DFT results

crystal; symmetry; functional; result; experiment
Y2OsRh; Fm-3m, no. 225; r2SCAN; "mass per unit volume 9.89 g/cm³; E_hull (compound itself excluded from the hull) 134 meV/atom; cohesive energy E_c 5.92 eV/atom; density of states at the Fermi level 0.51 per eV per atom"; -
LaOs2B2; Fddd, no. 70; r2SCAN; "mass per unit volume 11.68 g/cm³; E_hull (compound itself excluded from the hull) -68 meV/atom; cohesive energy E_c 7.03 eV/atom; density of states at the Fermi level 0.31 per eV per atom"; -
SrAl12O19; P63/mmc; r2SCAN; "mass per unit volume 4.03 g/cm³; E_hull (compound itself excluded from the hull) -5 meV/atom; cohesive energy E_c 6.41 eV/atom"; -
alpha-PbO2-type IrO2; -; r2SCAN; "mass per unit volume 11.82 g/cm³; E_hull (compound itself excluded from the hull) 92 meV/atom; cohesive energy E_c 5.13 eV/atom; density of states at the Fermi level 0.67 per eV per atom"; IrO2 (tetragonal, P42/mnm): density = 11.66 g/cm³, cohesive energy = 4.6736 eV per atom (0 K)
LaYTi2S6; P2_1/m, no. 11; r2SCAN; "mass per unit volume 4.10 g/cm³; E_hull (compound itself excluded from the hull) 68 meV/atom; cohesive energy E_c 5.50 eV/atom"; -
La3N4H3; Fm-3m; r2SCAN; "mass per unit volume 5.36 g/cm³; E_hull (compound itself excluded from the hull) 43 meV/atom; cohesive energy E_c 4.81 eV/atom"; -
Ca6TaO8; Fm-3m; r2SCAN; "mass per unit volume 4.28 g/cm³; E_hull (compound itself excluded from the hull) 77 meV/atom; cohesive energy E_c 6.03 eV/atom; density of states at the Fermi level 0.31 per eV per atom"; -
Ni4Ga3Ge4; R-3m; r2SCAN; "mass per unit volume 7.66 g/cm³; E_hull (compound itself excluded from the hull) 35 meV/atom; cohesive energy E_c 4.12 eV/atom; density of states at the Fermi level 0.31 per eV per atom"; -
half-Heusler HfNiSn; F-43m, no. 216; r2SCAN+rVV10; "mass per unit volume 10.64 g/cm³; E_hull (compound itself excluded from the hull) -194 meV/atom; cohesive energy E_c 5.72 eV/atom"; density = 10.5 g/cm³ (AgAsMg type, powder, X-ray density)
CaBi2O6; I4/m; r2SCAN; "mass per unit volume 5.80 g/cm³; E_hull (compound itself excluded from the hull) 120 meV/atom; cohesive energy E_c 4.02 eV/atom"; -
Mg5Sn2Se3I8; P-3m1, no. 164; r2SCAN+rVV10; "mass per unit volume 4.78 g/cm³; E_hull (compound itself excluded from the hull) 27 meV/atom; cohesive energy E_c 3.04 eV/atom"; -
MnU2N4; I4/mmm, no. 139; r2SCAN; "mass per unit volume 11.52 g/cm³; E_hull (compound itself excluded from the hull) 32 meV/atom; cohesive energy E_c 6.14 eV/atom; density of states at the Fermi level 0.30 per eV per atom"; -
Zr33Pd2Au10C30; P3; r2SCAN; "mass per unit volume 8.67 g/cm³; E_hull (compound itself excluded from the hull) 47 meV/atom; cohesive energy E_c 6.97 eV/atom; density of states at the Fermi level 0.36 per eV per atom"; -
Co2PtGe4As2; P21/c; r2SCAN; "mass per unit volume 8.68 g/cm³; cohesive energy E_c 4.23 eV/atom; density of states at the Fermi level 0.229 per eV per atom"; -
Cs2Ni3In5; R-3m, no. 166; r2SCAN+rVV10; "mass per unit volume 4.94 g/cm³; E_hull (compound itself excluded from the hull) 36 meV/atom; cohesive energy E_c 3.16 eV/atom; density of states at the Fermi level 0.37 per eV per atom"; -
RaBON; R-3c, no. 167; r2SCAN+D4; "mass per unit volume 6.89 g/cm³; E_hull (compound itself excluded from the hull) 20 meV/atom"; -